Task: estimate the DFT (r2SCAN) result for La$_2$MnRh$_4$B$_4$ [Fmmm, orthorhombic].
Answer: ρ 8.40 g/cc, energy relative to the most stable decomposition products 72 meV per atom, atomisation energy per atom 5.88 eV atom⁻¹ and density of states at the Fermi level 0.39 per eV per atom

Q: What does DFT (r2SCAN) give for InGe$_2$ [R-3m, rhombohedral]?
A: The ρ is 5.81 g/cc, the atomisation energy per atom is 3.37 eV atom⁻¹ and the density of states at the Fermi level is 0.16 per eV per atom.

Q: What does r2SCAN+rVV10 give for CdO [P63/mmc]?
A: The ρ is 7.04 g/cc and the atomisation energy per atom is 3.33 eV atom⁻¹.
Experimentally, CdO (Fm-3m) has a density of 8.15 g/cm³ (293 K, crystalline) and a cohesive energy of 148 kcal/mol.

Q: What does DFT (r2SCAN) give for LiGaAl$_2$As$_2$Se$_2$ [P-4m2, tetragonal]?
A: The ρ is 3.97 g/cc, the energy relative to the most stable decomposition products is 16 meV per atom and the atomisation energy per atom is 3.69 eV atom⁻¹.

Task: estimate the r2SCAN+U+rVV10 result for Cs$_2$NaLuAl$_2$V$_8$Si$_{14}$O$_{46}$ [P1, triclinic].
Answer: ρ 2.64 g/cc and energy relative to the most stable decomposition products 73 meV per atom

Task: estimate the DFT (r2SCAN) result for GaTa$_3$N$_6$ [C2, monoclinic].
Answer: ρ 9.27 g/cc, energy relative to the most stable decomposition products 71 meV per atom and atomisation energy per atom 6.62 eV atom⁻¹

Task: estimate the DFT (r2SCAN) result for Zr$_2$SiN$_4$ [I4$_1$/amd, tetragonal].
Answer: ρ 5.34 g/cc, energy relative to the most stable decomposition products 149 meV per atom and atomisation energy per atom 6.51 eV atom⁻¹

Task: estimate the r2SCAN+U result for La$_2$FeIrO$_6$ [P2$_1$/c, monoclinic].
Answer: ρ 8.29 g/cc and energy relative to the most stable decomposition products 30 meV per atom

Task: estimate the DFT (r2SCAN) result for Ti$_2$CrAl$_5$ [P4/mmm, tetragonal].
Answer: ρ 3.82 g/cc, energy relative to the most stable decomposition products 35 meV per atom, atomisation energy per atom 4.23 eV atom⁻¹ and density of states at the Fermi level 0.51 per eV per atom

Q: What does DFT (r2SCAN) give for Ta2PtSn3 [P2/c]?
A: The ρ is 11.67 g/cc, the energy relative to the most stable decomposition products is 87 meV per atom, the atomisation energy per atom is 5.43 eV atom⁻¹ and the density of states at the Fermi level is 0.53 per eV per atom.

Task: estimate the DFT (r2SCAN) result for Ba$_{10}$Mo$_{10}$O$_{29}$ [P4/m, tetragonal].
Answer: ρ 6.97 g/cc, energy relative to the most stable decomposition products 42 meV per atom, atomisation energy per atom 5.82 eV atom⁻¹ and density of states at the Fermi level 0.30 per eV per atom

Q: What does r2SCAN+U give for Sr3VO5 [C2/m]?
A: The ρ is 5.07 g/cc and the energy relative to the most stable decomposition products is 69 meV per atom.

Q: What does DFT (r2SCAN) give for KCo2S2 [I4/mmm]?
A: The ρ is 3.98 g/cc, the atomisation energy per atom is 3.96 eV atom⁻¹ and the density of states at the Fermi level is 0.37 per eV per atom.

Q: What does DFT (r2SCAN) give for Sr$_2$MoO$_5$ [Pna2$_1$, orthorhombic]?
A: The ρ is 5.28 g/cc, the energy relative to the most stable decomposition products is 7 meV per atom and the atomisation energy per atom is 5.76 eV atom⁻¹.

Q: What does DFT (r2SCAN) give for CrRu$_4$Ga$_2$Al [P4/mmm, tetragonal]?
A: The ρ is 9.71 g/cc, the energy relative to the most stable decomposition products is -1 meV per atom, the atomisation energy per atom is 5.11 eV atom⁻¹ and the density of states at the Fermi level is 1.01 per eV per atom.

Task: estimate the r2SCAN+U result for KTiF$_4$ [Pnma, orthorhombic].
Answer: ρ 2.91 g/cc and energy relative to the most stable decomposition products -21 meV per atom